Computed values

CuAl₇ [#65], (010)-oriented surface, 11.5 Å slab
functional: GGA-PBE
surface energy γ: 0.96 J/m2

Zr₂Ti₂NbN₅ [#12], (100)-oriented surface, 13.4 Å slab
functional: r²SCAN
remark: doubtful: it includes the strain energy of another functional's geometry
surface energy γ: 2.63 J/m2

SnSi₂CGe₂ [#44], (100)-oriented surface, 5.4 Å slab
functional: GGA-PBEsol
surface energy γ: 0.76 J/m2

GaAl₂As₃ [#119], (100)-oriented surface, 4.0 Å slab
functional: GGA-PBEsol
surface energy γ: 0.64 J/m2

BaSrCl₄ [#123], (101)-oriented surface, 16.3 Å slab
functional: PET-OMat-S (machine-learned potential)
surface energy γ: 0.16 J/m2

In3P2As [I4/mmm], (100) surface, 5.9 Å film
functional: PET-MAD-S 1.6 (machine-learned potential)
surface energy γ: 0.75 J/m2

orthorhombic MgGeN2 [Pna21], (010) surface, 13.3 Å film
functional: PET-OMat-S (machine-learned potential)
surface energy γ: 1.65 J/m2

Ti₂CuAl [#47], (110)-oriented surface, 6.9 Å slab
functional: EAM (force field)
surface energy γ: 1.27 J/m2

GaAl [C2/m], (100) surface, 9.5 Å film
functional: GGA-PBEsol
surface energy γ: 0.76 J/m2

PtGe4 [P4/nbm], (101) surface, 7.6 Å film
functional: rev-vdW-DF2
surface energy γ: 0.72 J/m2

wurtzite AlP [P63mc], (10-10) surface, 16.7 Å film
functional: LAK
remark: doubtful: it includes the strain energy of another functional's geometry
surface energy γ: 0.98 J/m2

Mg₂SSe [#160], (112̄0)-oriented surface, 4.1 Å slab
functional: GGA-PBE
surface energy γ: 0.40 J/m2